{"formula": "tetragonal zircon BiVO4", "case": "electron transport", "xc": "r2SCAN with spin–orbit coupling", "Seebeck coefficient at 300 K (doping 1e+18 per cm³) [μV/K]": -684, "Seebeck coefficient at 300 K (doping 1e+19 per cm³) [μV/K]": -486, "Seebeck coefficient at 300 K (doping 1e+20 per cm³) [μV/K]": -290, "Seebeck coefficient at 300 K (doping 1e+21 per cm³) [μV/K]": -109}
{"formula": "Bi4Ir2O11", "sg": "P-1", "xc": "DFT (r2SCAN)", "rms displacement at 298 K (Bi, a) [Å]": 0.082, "rms displacement at 298 K (Bi, b) [Å]": 0.081, "rms displacement at 298 K (Bi, c) [Å]": 0.079, "rms displacement at 298 K (Ir, a) [Å]": 0.057, "rms displacement at 298 K (Ir, b) [Å]": 0.055, "rms displacement at 298 K (Ir, c) [Å]": 0.062}
{"formula": "pseudo-hollandite RbCr5Se8", "case": "T = 300 K", "xc": "DFT (r2SCAN)", "cubic forces at classical thermal displacements percent of harmonic": 17, "four phonon percent of heat carrying phonons scattering": 16, "tunnelling percent of conductivity": 7}
{"formula": "tetragonal ordered Hf0.25Zr0.75O2", "sg": "I-42m", "xc": "DFT (r2SCAN)", "rms displacement at 298 K (Hf, c) [Å]": 0.069, "rms displacement at 298 K (Hf, perpendicular to c) [Å]": 0.066, "rms displacement at 298 K (Zr, c) [Å]": 0.066, "rms displacement at 298 K (Zr, perpendicular to c) [Å]": 0.065, "rms displacement at 298 K (O, c) [Å]": 0.074, "rms displacement at 298 K (O, perpendicular to c) [Å]": 0.085}